With r2SCAN+rVV10, we obtain for the Mo2N(101)/Ba2NF(10-14) interface a shortest nearest-neighbor distance across the interface of 1.84 angstrom and a dipole-induced potential shift at the interface of 2.72 eV.